formula  symmetry  theory  result
monoclinic Cs2Ag2US4  C2/m  HSE  computed least direct gap 2.26 eV
C15H18Cl2S2  C2/c  HSE  computed least direct gap 4.45 eV; computed band gap with spin-orbit coupling 4.41 eV
triclinic CsPa2Br8  P-1  HSE  computed least direct gap 1.67 eV
monoclinic Na2CePuTe4  P2/m  HSE  computed least direct gap 1.77 eV